1. C21H12OSe2 in P2/c: rVV10 (remark: doubtful: the cells may differ in a second way, such as a distortion that only some of them made, so their differences needn't come from the stated change; without LO-TO splitting) highest optical phonon frequency at Γ 3114 cm-1
2. Sc2S2Te in P-3m1: PET-OMat-S (machine-learned potential) (remark: without LO-TO splitting) highest optical phonon frequency at Γ 300 cm-1